DFT results

otherwise H-terminated Ge(001)-(2×1), reaction Ge2H6(g) → GeH3* + GeH3* (dissociative adsorption; GeH3 goes to the Ge atom and GeH3 to the P atom) at the two atoms of one dimer (bare Ge and bare P), 2.56 nm² cell by r2SCAN+rVV10 => ΔZPE‡ (transition state minus adsorbed state) -0.06 eV, zero-point correction to ETS, with the separated reactants as the zero of energy -0.05 eV, change in the pre-reaction adsorption energy on including ZPE 0.01 eV, zero-point vibrational energy (ZPVE) correction to the reaction energy of the product relative to the separated reactants 0.02 eV
reaction H2O2* → 2 OH* on Ir(111) precovered with 1.9 (MeCp) per nm², 1.61 nm² cell by optB88-vdW//rev-vdW-DF2 (remark: the same calculation in rev-vdW-DF2 missed its lab check on clean surfaces' barriers; no saddle was found on the path) => ΔE_max of the proposed path vs. adsorbed reactant 0.00 eV, highest energy on the proposed pathway, referenced to products adsorbed on separate slabs 2.55 eV
(10-14) surface of CoCl2, reaction Co* + Cl* + H2O(g) → Co(OH)* + HCl(g) at a top Co atom (originally bonded to 5 Cl), 1.49 nm² cell by r2SCAN+rVV10 (remark: not checked against measurements) => reaction energy of the ligand's uptake 0.34 eV
wurtzite ZnO(10-10) hydroxylated to 3.0 terminal and 3.0 bridging OH plus 3.0 adsorbed H2O per nm², C atom (in C5HF6O2; bonded to 3 F and C; one of 2 alike) of reacted hexafluoroacetylacetone (enol) (split into C5HF6O2 (on Zn) and H (on O)), coverage 0.75 per nm² by HSE06 ΔSCF on r2SCAN+rVV10 geometries (remark: not checked against measurements; other products may be lower) => C 1s BE shift relative to the free Hhfac molecule (C bonded to 3 F and C), 2-atom average -1.54 eV
Al segregated to the Σ17 (530)[001] symmetrical tilt grain boundary in body-centered cubic Mo, substituting for Mo, 1.15 solute atoms per nm² by r2SCAN => shortest Al-Mo contact 2.70 Å, Bader charge of the Al solute 0.93 e, segregation-induced normal expansion of the grain boundary, relative to the undecorated boundary -0.01 Å
OsAl [Pm-3m, #221], freestanding 0.78-nm-thick (111)-oriented thin film, 9 atomic layers, both faces Al-terminated by r2SCAN => optimized spacing between layers 1 and 2, counted from the top surface 0.715 Å, optimized spacing between layers 2 and 3, counted from the top surface 0.786 Å, optimized spacing between layers 3 and 4, counted from the top surface 1.053 Å
baddeleyite (ZrO2), Tc_Zr, net spin 2 μB at charge -3 and 1 μB at charge -4, in a metastable form at charge -4 by HISS (remark: one charge is never the lowest (negative U); the spin is unsure; one charge would lose its carrier to a band) => total mass-weighted distortion ΔQ (-3/-4) 3.77 amu^½ Å, peak atomic displacement for the -3/-4 charge-state pair 0.27 Å
Rh [Fm-3m, #225], Sn randomly substituted for Rh, 2.9 per 100 lattice sites by PBEsol => mass per unit volume 12.6 g/cm³, volume change relative to the perfect crystal with the same number of lattice sites (uncertainty at least 0.5 percentage points) 1.2 %